Calculated properties

According to HSE06 on r2SCAN geometries, an O atom (bonded to 3 Ga; 3.83 Å from the defect) at an O vacancy holding one H (charge -1; as H on metal; the missing O was bonded to 1 In and 2 Ga; nearest metals Ga at 2.0 Å, Ga at 2.2 Å, In at 2.3 Å, In at 2.8 Å and In at 3.5 Å) in amorphous In-Ga oxide (In:Ga = 1:1) (remark: such values missed their lab check; a learned potential made the glass; metals trap two of the electrons, and in HSE06 such forms are almost never as stable as charge +1; includes a lasting rearrangement of the glass) has a quadrupole coupling C_Q of ¹⁷O of 4.26 MHz.
At the HSE06-D3(BJ)//r2SCAN+rVV10 with a ωB97M-V cluster correction level, the reaction O-Pd(acac)* + HCOOH → O-Pd(O2CH)* + Hacac (co-reactant's ligand exchange; following O-H* + Pd(acac)2 → O-Pd(acac)* + Hacac; the grafted Pd is bonded to one O and one OH of the surface) on α-cristobalite SiO2(101) slab with 4.9 single Si–OH groups per square nanometer of surface (1.63 nm² cell) (remark: r2SCAN+rVV10 missed its lab check on barriers; other bonds change too) shows an overall barrier (largest rise from any state to a later one, desorption included) of 1.91 eV.
At the r2SCAN+rVV10 level, a shorted capacitor of wurtzite Al0.67Sc0.33N (0001) between Ru(0001) electrodes (8 cation planes thick, ordered alloy with zigzag chains of the rarer cation, hcp Ru strained to fit the film, abrupt single-domain model, with 1/3 N added for each outermost cation at its top interface, polarized away from the top interface, planes counted from the interface that the polarization points away from) (remark: not checked against measurements) shows a mean cation Bader charge in cation plane 1 of 2.22 e, a mean cation Bader charge in cation plane 2 of 2.23 e, a mean cation Bader charge in cation plane 3 of 2.23 e, a mean cation Bader charge in cation plane 4 of 2.23 e, a mean cation Bader charge in cation plane 5 of 2.23 e and a mean cation Bader charge in cation plane 6 of 2.23 e.
According to LAK with a full core hole on r2SCAN geometries, an O atom (neighbours Ga at 1.91 Å (which has 5 O), In at 2.12 Å (6 O), In at 2.13 Å (5 O); 2.78 Å from the defect) at an O vacancy (charge 0; the missing O was bonded to 1 In and 2 Ga; nearest metals In at 1.5 Å, Ga at 1.8 Å, Ga at 2.5 Å, Ga at 3.4 Å and Ga at 3.7 Å) in amorphous In-Ga oxide (In:Ga = 1:5) (remark: such values missed their lab check; a learned potential made the glass) has a shift of the onset of the O K-edge absorption (relative to the same atom without the defect) of -0.60 eV and a shift of the centroid of the O K-edge absorption (relative to the same atom without the defect) of 0.39 eV.
At the r2SCAN molecular dynamics level, the recoil ejection of Cl from the surface of initially bare Ru(0001), then modified (added Cl: 15.9 per nm²) (kick along the outward normal to the Cl atom, which has 1 Cl-Ru bond to the surface and is outermost, 0.76 nm² cell at 0 K) (remark: this method missed its lab check on differences between elements' cohesive energies; may be off, as the trajectory didn't conserve energy well; from the kinematics of one elastic head-on hit from behind, so not a sputtering threshold) shows a minimum He ion energy to give the threshold recoil of 9.34 eV, a minimum Ne ion energy to give the threshold recoil of 3.68 eV, a minimum Ar ion energy to give the threshold recoil of 3.42 eV, a minimum Kr ion energy to give the threshold recoil of 4.07 eV, a minimum Xe ion energy to give the threshold recoil of 5.09 eV and a minimum electron energy to give the threshold recoil of 52.3 keV.
At the r2SCAN with a full core hole level, an O atom (neighbours Zn at 1.92 Å (which has 4 O), In at 2.06 Å (5 O), In at 2.18 Å (5 O), In at 2.59 Å (4 O); 3.6 Å from the defect) at an O vacancy (charge 0; the missing O was bonded to 2 In, 1 Ga and 1 Zn; nearest metals In at 1.7 Å, In at 1.9 Å, Zn at 2.6 Å, Ga at 3.2 Å and Ga at 3.3 Å) in amorphous In-Ga-Zn oxide (In:Ga:Zn = 5:1:3) (1 eV broadening, energy scale calibrated to ZnO's measured peak) (remark: such values missed their lab check; a learned potential made the glass) shows an onset of the O K-edge absorption (where the cross-section reaches 0.25 Mb) of 530.89 eV, a centroid of the O K-edge absorption (over 528 to 548 eV) of 538.50 eV, a peak energy of the O K-edge absorption (1st of 4 peaks) of 534.0 eV, a peak energy of the O K-edge absorption (2nd of 4 peaks) of 537.6 eV, a peak energy of the O K-edge absorption (3rd of 4 peaks) of 540.5 eV and a peak energy of the O K-edge absorption (4th of 4 peaks) of 545.2 eV.
At the one-shot HSE06 on r2SCAN+rVV10 orbitals and geometries level, a vacuum-separated Hf0.5Zr0.5O2 (101) slab containing 6 cation planes and constructed from the tetragonal structure (space group P42/nmc) (indexed on a 3.6 × 3.6 × 5.2 Å cell, Hf and Zr in alternate planes, bare, doped with 1 Y for Hf and 1 interstitial H per 45 Å² cell, dopants in the second cation layer) (remark: the same calculation in r2SCAN+rVV10 missed its lab check; the doped film is only metastable; the doped film is only metastable with the dopants in the middle) shows a segregation energy from the film's middle (negative if favorable) of -0.635 eV per Y.
At the transition-state theory on r2SCAN+rVV10 level, the reaction Si-O + HF → Si-F + H-O of one molecule with one Si-O bond in amorphous La2Si2O7 (at one 1.66 Å bond picked as typical, with the attacked Si bonded to 4 O, and the leaving O to 2 Si at an angle of 118° to the bond) (remark: not checked against measurements; a learned potential made the glass; other bonds change too; the highest of 2 saddles; includes the molecule's move from another atom, where it may react more easily; rough, as the saddle's unstable mode wasn't resolved; the attacked bond doesn't fully break; no tunnelling or back reaction) shows a log10 of the prefactor in s⁻¹ (including the zero-point term, 25 °C) of 12.6, a log10 of the prefactor in s⁻¹ (including the zero-point term, 400 °C) of 12.7 and a log10 of the prefactor in s⁻¹ (including the zero-point term, 900 °C) of 12.7.
According to r²SCAN, GaN (P63mc) with Zr on 1.39% of the Ga sites (6.1×10²⁰ cm⁻³) (periodic array of neutral dopants, at the undoped r2SCAN lattice, no spin-orbit coupling) (remark: not checked against measurements) has a dopant scattering potential for electrons (rms matrix element times cell volume, between states 0.40 Å⁻¹ apart and 0.65 eV from the band edge) of 41 eV Å³.
At the r²SCAN level, sphalerite-type GaN with Zn and W occupying 25% and 8.33% of the cation sublattice, respectively (stress-free, one quasi-random Ga32Zn12W4N48 cell) (remark: not checked against measurements) shows an energy relative to the wurtzite phase of -40.3 meV per formula unit.
According to HSE, Si on Hf's site next to W on Hf's site in HfZrO4 [Pc] (polar orthorhombic phase, Hf and Zr in alternate (001) planes, charge -1, spin 3/2, about C1 symmetry, nucleus: Zr with 7 O at 2.06 to 2.30 Å, 3.34 Å from the atom with the most spin) (remark: hardly checked against measurements for such a metal; the isotropic part is numerically unsure by about 3 MHz; the isotropic part lacks core polarization) has an isotropic ⁹¹Zr hyperfine coupling a of -6.31 MHz.
According to r2SCAN on HSE06 geometries, the Cl-Sr pair (ClO–SrZr) in monoclinic ZrO2 (charge -2, spin 1/2, on the O site with 3 Zr at a mean 2.09 Å, about C1 symmetry, nucleus: Zr with 7 O at 2.05 to 2.27 Å, 5.57 Å from the atom with the most spin) (remark: hardly checked against measurements for such a metal; the orbital term is left out, and may be large; the isotropic part lacks core polarization; in a test radical the isotropic part was over 25% off the all-electron value) has an axial ⁹¹Zr hyperfine coupling b (A∥ = a + 2b) of 0.34 MHz.
At the r2SCAN ΔSCF on r2SCAN+rVV10 geometries level, a C atom (bonded to 2 H, N and C; C-N 1.46 Å, C-C 1.53 Å; one of 2 alike) of intact adsorbed Hf(NEtMe)4 on bare Si(100), with buckled dimers (p(2×2)) (coverage 0.42 per nm²) (remark: its lab check passed, but had no case like this) shows a core-level C 1s binding energy (from the vacuum level of the adsorbate-free surface, calibrated to one measured line) of 290.58 eV.
At the PBEsol ΔSCF on r2SCAN+rVV10 geometries level, a surface O atom (bonded to 3 Zn, and to Si of the adsorbate; 0.2 Å above the adsorbate-free surface's top heavy atom) beside the adsorbed product of the step SiH2(NEt2)2 → SiH2(NEt2)* + NEt2* on bare wurtzite ZnO(10-10) (coverage 0.75 per nm²) (remark: its lab check passed, but had no case like this; the product may have lower forms) shows a core-level O 1s binding energy (from the vacuum level of the adsorbate-free surface, calibrated to one measured line) of 536.85 eV and a core-level O 1s binding-energy shift (relative to the substrate's own line) of 1.24 eV.
According to RPBE on r2SCAN geometries, vacancy-mediated In diffusion in WC [P-6m2] (on W's site, paired with a vacancy of W) (remark: the same calculation in r2SCAN missed its lab check) has an activation energy of diffusion at a fixed vacancy concentration of 3.16 eV.
At the binary-encounter-Bethe (BEB) theory on Hartree-Fock orbitals with an ωB97M-V threshold level, gaseous PI2 (name: phosphorus diiodide) (remark: this method missed its lab check) shows a peak total electron-impact ionization cross section of 14.0 Å².
According to RPBE ΔSCF on r2SCAN+rVV10 geometries, a B atom (in B2H5; bonded to 4 H and B) of the adsorbed product of the step B2H6 → H* + B2H5* (B2H6 dissociates at its B-H bond) on clean Cu(111) surface (coverage 1.14 per nm²) (remark: not checked against measurements; the product may have lower forms) has a core-level B 1s binding-energy shift (relative to B bonded to 4 H and B in gaseous B2H6, after adding the adsorbate-free surface's work function) of -3.34 eV.
According to RPBE, a Cr-vacancy complex (CrAg–VAg) in fcc Ag (in the lowest form on its migration path) has a local moment on the solute of 4.0 μB and a change in the total moment from the defect of 4.6 μB.
At the PBEsol on HSE06 geometries level, the Sc-O pair (Sc_Si–O_i) in 4H-SiC (4H polytype, charge +1, spin 1, on the quasi-cubic site of Si, about C1 symmetry, nucleus: C with 3 Si at 1.82 to 1.85 Å and 1 Sc at 2.08 Å, 3.58 Å from the atom with the most spin) (remark: the ground state is unsure) shows an isotropic ¹³C hyperfine coupling a of 3.96 MHz, an axial ¹³C hyperfine coupling b (A∥ = a + 2b) of 7.04 MHz and a net spin on the atom (in its Voronoi cell) of 0.142 electrons.
At the r2SCAN+rVV10 level, a shorted capacitor of polar (Pca21) Hf0.5Zr0.5O2 (001) between Mo(110) electrodes (8 cation planes thick, ordered alloy, at -1% biaxial strain, bcc Mo strained to fit the film, abrupt single-domain model, polarization counted from cubic fluorite) (remark: not checked against measurements) shows an out-of-plane electric field in the film (negative if it opposes the polarization) of 1.0 MV/cm.
At the r²SCAN level, a Ga atom (bonded to 4 O; 2.88 Å from the defect) at interstitial H (charge -1; as H on metal; nearest metals Ga at 1.6 Å, Zn at 2.1 Å, Ga at 2.3 Å, Ga at 2.9 Å and Ga at 3.1 Å) in amorphous gallium-zinc oxide (2:1 Ga:Zn) (remark: such values missed their lab check; a learned potential made the glass; usually not the lowest form at this charge; includes a lasting rearrangement of the glass) shows a quadrupole coupling C_Q of ⁷¹Ga of 17.9 MHz and a field-gradient asymmetry η of 0.66.
At the PBEsol ΔSCF on r2SCAN+rVV10 geometries level, an O atom (in CH2O; bonded to H and C; donating an H bond to O) of reacted HCOOH (split into CH2O (on W) and O (on W)) on W(110), with half a layer of O in threefold hollows (2×1) (coverage 0.88 per nm²) (remark: its lab check passed, but had no case like this; other products may be lower) shows a core-level O 1s binding energy (from the Fermi level, calibrated to one measured line) of 532.20 eV.
According to r²SCAN, the N-H pair (N_O–H_i) in monoclinic Ga2O3 (on the O site with 3 Ga neighbours at a mean 1.91 Å, net spin 1 μB at charge +3 and 0 μB at charge +2, in a metastable form at charge +2) (remark: the pair isn't bound at some charges; such barriers missed their lab check, and real ones can be far lower) has a classical capture barrier from the configuration-coordinate curves (electron capture at charge +3) of 0.10 eV.
At the r²SCAN level, an O atom (neighbours Zn at 1.94 Å (which has 3 O), Zn at 1.98 Å (4 O), Zn at 2.05 Å (4 O), Zn at 2.25 Å (3 O); 2.91 Å from the defect) at an O vacancy (charge 0; the missing O was bonded to 1 In and 3 Zn; nearest metals Zn at 1.5 Å, Zn at 2.0 Å, Zn at 2.4 Å, In at 2.5 Å and Zn at 3.1 Å) in amorphous indium-zinc oxide (1:5 In:Zn) (remark: not checked against measurements; a learned potential made the glass; with the core hole its sign may differ) shows an initial-state O 1s binding-energy shift (relative to its element's mean in the defect-free film) of -0.11 eV and an initial-state O 1s binding-energy shift (relative to the same atom without the defect) of 0.19 eV.
At the r2SCAN with a full core hole level, an O atom (of a hydroxyl; neighbours Ga at 1.89 Å (which has 5 O), In at 2.22 Å (6 O); H at 0.995 Å; 0.99 Å from the defect) at interstitial H (charge +1; as a hydroxyl; nearest metals Ga at 2.4 Å, Ga at 2.5 Å, In at 2.6 Å, In at 2.9 Å and In at 3.1 Å) in amorphous indium-gallium oxide (1:2 In:Ga) (1 eV broadening, energy scale calibrated to ZnO's measured peak) (remark: not checked against measurements; a learned potential made the glass) shows a peak cross-section of the O K-edge absorption (1st of 2 peaks) of 0.76 Mb and a peak cross-section of the O K-edge absorption (2nd of 2 peaks) of 1.72 Mb.
According to HISS, Si on Ga's site near the interface of Al2O3 on GaN(0001) (0.9 Å into the GaN from interface 1, the Ga face, (0001), of GaN against Al2O3) (remark: one site in one model; one charge is only metastable; the same calculation in HSE06 missed its lab check) has a transition level above valence band of GaN (+1/-1) of 4.53 eV.
At the r²SCAN level, a Ga atom (bonded to 4 O; 2.80 Å from the defect) at interstitial H (charge +1; as a hydroxyl; nearest metals Zn at 2.4 Å, Zn at 2.5 Å, Zn at 2.6 Å, Zn at 2.6 Å and Ga at 2.8 Å) in amorphous gallium-zinc oxide (1:5 Ga:Zn) (remark: not checked against measurements; a learned potential made the glass; without the cell's charged background, about 0.2 eV higher per unit of positive charge; with the core hole its sign may differ) shows an initial-state Ga 1s binding-energy shift (relative to its element's mean in the defect-free film) of 0.09 eV and an initial-state Ga 1s binding-energy shift (relative to the same atom without the defect) of 0.25 eV.
According to r²SCAN, polar orthorhombic (Pca21) ZrO2 with Si on 3.12% of the cation sites and Ti on 3.12% of the cation sites (stress-free, one quasi-random Zr30SiTiO64 cell, single domain, axis 1 the long one and 3 along the polarization as counted from fluorite) (remark: not checked against measurements; the polar phase is strongly distorted) has a piezoelectric constant e31 of -0.87 C/m², a piezoelectric constant e32 of -2.16 C/m², a piezoelectric constant e15 of -0.17 C/m² and a piezoelectric constant e24 of 1.29 C/m².
According to GGA-PBEsol, a CuInP2S6-type monolayer of AgSbP2S6 (relaxed from a polar start) (remark: not checked against measurements; another form is lower than the polar one) has a valence band maximum relative to the vacuum above of -5.767 eV and a conduction band minimum relative to the vacuum above of -4.115 eV.
At the rev-vdW-DF2 level, the reaction HfCpCl* → Hf(Cp)* + Cl* on Hf/N-terminated HfN(100) (remark: this method missed its lab check) shows an activation barrier from the adsorbed reactant of 1.19 eV.
According to HSE, a near-interfacial H_i defect in a heterostructure of a-Al2O3 on bixbyite In2O3(001) (2.1 Å into the bixbyite In2O3 from interface 1, bonded to 1 O at charge +1, bonded to 1 In at charge -1, Fermi level at the VBM of bixbyite In2O3, against H2 molecules) (remark: one site in one model; not checked against measurements) has a formation energy (charge 0) of 2.55 eV.
According to HISS, a P atom occupying a N lattice site (PN) in wurtzite AlN (net spin 0 μB at charge +2 and 1 μB at charge +1, in a metastable form at charge +2) (remark: a lower electronic state was found; such values missed their lab check) has a relaxation energy (charge +2, from the geometry of charge +1) of 1.37 eV and a relaxation energy (charge +1, from the geometry of charge +2) of 3.45 eV.